Simulation summary

scalar-relativistic r²SCAN gives the isolated neutral Be–Ni diatomic system (lowest electronic state found, the interaction energy over the bare nuclei's repulsion) (remark: not checked against measurements) a ratio of the interatomic potential to the unscreened nuclear Coulomb repulsion at 1.4 Å of 0.000187, a ratio of the interatomic potential to the unscreened nuclear Coulomb repulsion at 1.5 Å of -0.000650 and a ratio of the interatomic potential to the unscreened nuclear Coulomb repulsion at 1.6 Å of -0.00120.

ωB97X-D3(BJ) gives an intermediate of the gas-phase ligand exchange WH2Cp2 + AlH3 → WH3Cp + AlH2Cp (singlet, with both the old and the new bonds) a separation of the aluminum and carbon atoms between which the reaction forms a bond of 1.96 angstrom and a Mayer bond order of the Al–C bond formed in the reaction of 1.01.

r²SCAN+rVV10 gives an unsupported c-HfO2(111) film (P-43m, 5 cation layers) (with 2 × (O replaced by 2 F) on each face per 44 Å² cell) (remark: not checked against measurements; the film left that phase as it relaxed, and what it became depends on the search) an excess stress per surface in the direction of the 7.16 Å cell edge (positive values tensile) of -3.35 N/m, an excess stress per surface transverse to the 7.16 Å cell edge (positive values tensile) of 3.80 N/m and an absolute excess shear stress per surface along the 7.16 Å lattice vector of 3.14 N/m.

TASK predicts that O vacancy near the amorphous Al2O3/amorphous InGaZnO4 interface (1.2 Å into the amorphous Al2O3 from interface 1, at a site bonded to 2 Al + 1 Ga) (remark: one site in one model; one charge is only metastable; includes a wider rearrangement of the stack; not converged with the cell's size; a lower structure may be missing; the same calculation in HSE06 missed its lab check) has a Fermi level above the amorphous InGaZnO4 VBM at which charge states +2 and +1 have equal formation energy of 3.06 eV.